Calculated properties

r²SCAN+SOC run on IrB in P-6m2, (11-20) surface, 13.6 Å film finished: density of states within about 0.2 eV of the Fermi level = 0.416 states/eV per atom
PET-OMAD-S (machine-learned potential) run on MgTaRh2 in P4/mmm, No. 123, Hf substituting for Ta, sublattice concentration 1/8 finished: substitution energy = -0.9 eV
PBEsol run on MgAl2O4 spinel finished: bulk modulus = 192 GPa; vs lab value: bulk modulus 195 GPa (spinel, 298 K)
PBEsol run on CrRh2Se4 in P-1, No. 2, Ir substituting for Rh, sublattice concentration 1/8 finished: substitution energy = 0.6 eV
optPBE-vdW run on ScRhCoSi2 in I-4m2 (remark: doubtful: it includes the strain energy of another functional's geometry) finished: energy of formation = -0.8 eV/atom
GAM run on Cd5ZnS6 in R3, No. 146, neutral vacancy on the Cd sublattice (site 3 of 3), supercell of 24 atoms (remark: doubtful: the moment doesn't fit the electron count, so bands are partly filled on this k-mesh) finished: net spin moment of the cell = 1.848 μB, largest spin moment on one atom = 0.293 μB
HSE06 run on HfSn3S6Se2 in C2/m finished: theoretical widest gap near the Fermi level = 1.184 eV, theoretical gap between filled and empty levels = 1.184 eV
HSE06 run on CdSe(1 0 0) slab in P42/mnm, No. 136, 11.1 Å slab finished: theoretical smallest direct gap = 2.049 eV; vs lab value: bulk CdSe (α, P63mc): band gap 1.74 eV (298 K)
r²SCAN+SOC run on Zr2VN2 in C2/m, (110) surface, 8.2 Å film (remark: doubtful: it includes the strain energy of another functional's geometry) finished: surface energy = 2.7 J/m2
HISS run on PdNiGe in P4/nmm, No. 129, Au substituting for Ni, sublattice concentration 1/8 finished: density of states within about 0.4 eV of the Fermi level = 0.219 states/eV per atom
PBEsol run on TiSi3C4 in P3m1, Ta substituting for Ti (site 2 of 2), 12.5% Ta finished: theoretical widest gap near the Fermi level = 0.573 eV, theoretical gap between filled and empty levels = 0.000 eV
PBEsol run on BaMnGa3 in P4/mmm, Ge substituting for Ga, 1 in 18 (remark: doubtful) finished: substitution energy = -0.3 eV
r²SCAN+SOC run on CoNi2B(1 1 0) slab in Cmcm, No. 63, 5.2 Å slab (remark: doubtful: it includes the strain energy of another functional's geometry) finished: surface energy = 2.5 J/m2
r²SCAN run on chalcopyrite AgAlTe2, Ni substituting for Ag, sublattice concentration 1/8 finished: lattice constant a = 6.344 Å, lattice constant c = 12.02 Å, mean distance from the doped site to its 4 nearest neighbours = 2.601 Å, change in volume per atom = -1.630 %
HISS run on In6P2As3Sb in C2, No. 5, neutral Sb on the P site (site 1 of 2), supercell of 36 atoms finished: theoretical widest gap near the Fermi level = 0.845 eV, theoretical gap between filled and empty levels = 0.845 eV
AM05 run on D022 VAl3, Sc substituting for vanadium, sublattice concentration 1/9 (remark: doubtful: it includes the strain energy of another functional's geometry) finished: substitution energy = 0.1 eV
PBEsol run on Ga3PAsSb in Cm, No. 8 finished: bulk modulus = 65 GPa
PBEsol run on tetragonal BaWO4, Pb substituting for W, Pb doping level: 12.5% finished: net spin moment of the cell = 2 μB, largest spin moment on one atom = 0.424 μB
r²SCAN run on Sc2GeSe4 in I41/amd, Al substituting for Ge, 1 in 4 finished: substitution energy = -1.3 eV
r²SCAN run on InAl5(1 1 0) slab in P4/mmm, No. 123, 10.4 Å slab finished: work function = 4.2 eV
r²SCAN run on InAu2SnBi(0 1 0) slab in C2/m, No. 12, 4.4 Å slab finished: work function = 4.1 eV
r²SCAN+SOC run on TiVMo2N4(11-20) slab in P3m1, No. 156, 7.0 Å slab finished: theoretical band gap = 0.0 eV
CHGNet 0.3.0 (machine-learned potential) run on BaIr2In5 in Immm, No. 71 (remark: doubtful: it relaxed to a cell whose proportions differ from the given one's by over 8%) finished: volume = 25 Å³/atom
rMS-RPBEl run on TaSn(0 0 1) slab in P213, No. 198, 13.5 Å slab finished: work function = 4.0 eV
MS-B86bl run on MgRh3In2 in P-3m1, Pb substituting for In, 1 in 12 (remark: doubtful: it includes the strain energy of another functional's geometry) finished: substitution energy = 0.9 eV
PBEsol run on Hf3Pt in Pm-3n, No. 223 finished: volume = 19 Å³/atom
r²SCAN+rVV10 run on CoTeBr in C2/m, No. 12, two-dimensional crystal, 2L finished: mean distance to the nearest neighbour = 2.495 Å, height between the outermost atoms = 8.835 Å, mean spacing of the layers = 6.049 Å
MGGAC run on HfTi2Si2(1 0 0) slab in P4/mbm, No. 127, 6.9 Å slab finished: density of states within about 0.2 eV of the Fermi level = 0.984 states/eV per atom
PBEsol run on B2 PdAl, Hf substituting for Pd, Hf doping level: 6.25% finished: density of states within about 0.4 eV of the Fermi level = 0.426 states/eV per atom
vdW-DF-cx run on Mg3La4Y(1 1 0) slab in P4/mmm, No. 123, 10.9 Å slab (remark: doubtful: it includes the strain energy of another functional's geometry) finished: surface energy = 1.1 J/m2
LDA run on Bi2S2Se(0 1 0) slab in Immm, No. 71, 11.1 Å slab finished: electron affinity = 4.6 eV
r²SCAN run on In2TiO5 in Cmcm, No. 63, neutral vacancy on the Ti sublattice, 32-site supercell, all Δμ = 0 relative to the elemental phases finished: defect formation energy = 13.0 eV